Computed values

Sc10Zr5Ru10Ag9Si (I4); r2SCAN; formation energy per atom: -0.49 eV/atom